First-principles data

- Mn2Fe2Co (space group Fmmm), (010) surface, 5.9 Å film: r2SCAN magnetic moment 3.10 μB/atom
- NiFe3 (space group Immm), (100) face, 8.6 Å film: mBEEF magnetic moment 2.35 μB/atom
- CeAu4Zn2 (space group I4/mmm): LDA magnetic moment 0.07 μB/atom
- Ir5Cr (space group P4/mmm), (110) face, 7.6 Å film: PBEsol magnetic moment 0.09 μB/atom
- TiFeCoSn (space group F-43m), (110) surface, 4.2 Å film: r²SCAN+rVV10 (remark: doubtful) magnetic moment 0.64 μB/atom
- rhombohedral HoOF: HSE06 magnetic moment 1.33 μB/atom
- NiPt2 (space group I4/mmm), (001) face, 11.0 Å film: r2SCAN magnetic moment 0.61 μB/atom
- Cr5Fe3 (space group Cmmm), (010) surface, 5.9 Å film: PBEsol (remark: doubtful) magnetic moment 0.73 μB/atom